Computed values

Formula	Symmetry	Case	Theory	F-N bond distance at the defect site [Å]	Al-F bond distance at the defect site [Å]
wurtzite gallium nitride	P6_3mc, #186	aluminum-fluorine pair (Al_Ga–F_i), charge +1, Cs symmetry	RPBE at r2SCAN's lattice	1.548	1.832